Calculated properties

r2SCAN shifted to the HSE06 gap run on HgZnS2 (space group P-4m2) finished: real part of the refractive index at 589 nm with the electric field perpendicular to c = 2.72, refractive index n in the crystallographic c direction at λ = 589 nm = 2.90
r2SCAN shifted to the HSE06 gap run on orthorhombic LiVO2(TeO3) (space group P2_12_12_1) finished: na(589 nm) = 2.17, refractive index along the b axis at 589 nm = 2.15, refractive index n in the crystallographic c direction at λ = 589 nm = 2.30